Simulation summary

CCSD(T)//ωB97X-D3(BJ) predicts that the gas-phase dissociative electron attachment e⁻ + C5Me5H → C10H15⁻ (SMILES [CH2]C1=C(C)C(C)C(C)=C1C) + H (parent molecule: pentamethylcyclopentadiene) (remark: not checked against measurements) has an Eth (thermochemical, 0 K) of 3.13 eV.
transition-state theory with Eckart tunneling on r2SCAN-D4//ωB97X-D3(BJ) predicts that the gas-phase silylation Rh(acac)(cod) + SiHCl3 → Rh(SiCl3)(cod) + Hacac (Hacac: acetylacetone (enol), acac: acetylacetonate, cod: 1,5-cyclooctadiene) (remark: not checked against measurements) has a log10 k_HPL at 100 °C (k in cm³/molecule/s) of -22.6, a log10 k_HPL at 200 °C (k in cm³/molecule/s) of -21.0, a log10 k_HPL at 300 °C (k in cm³/molecule/s) of -19.9 and a log10 k_HPL at 400 °C (k in cm³/molecule/s) of -19.1.
rev-vdW-DF2 + harmonic transition-state theory predicts that migration of the N atom deeper into Ti at its (0001) surface (N areal density 1.9 nm⁻², from the energetically preferred site in the top 2.15 Å to that 2.15–4.3 Å below the surface) (remark: this method missed its lab check; magnetic, but relaxed without spin) has a log10 of the rate coefficient in 1/s at 200 °C of -3.6, a log10 of the rate coefficient in 1/s at 300 °C of -0.7 and a log10 of the rate coefficient in 1/s at 400 °C of 1.4.
r2SCAN predicts that an As-on-Ga substitution (As_{Ga}) in beta-gallium sesquioxide in C2/m (Ga site, CN = 4 (O), d_avg = 1.84 Å, M = 0 μB (q = +2), 1 μB (q = +1)) (remark: one charge is never the lowest (negative U); the host also self-traps holes; from an extrapolated curve; such barriers missed their lab check, and real ones can be far lower) has a Marcus barrier height for hole trapping at the defect with charge +1 of 0.12 eV.